Calculated properties

Q: What does bond-order (force field) give for Cd<sub>3</sub>Se<sub>2</sub>Te (P3m1) ((0001) biaxial strain, ε = -1.5%)?
A: The softest optical mode frequency at q = 0 (negative if unstable) is 25.25 cm⁻¹.

Q: What does PBEsol+D3(BJ) give for TiSe (P6<sub>3</sub>/mmc) (uniaxial strain ∥ [0001]: -1%)?
A: The softest optical mode frequency at q = 0 (negative if unstable) is 187.3 cm⁻¹.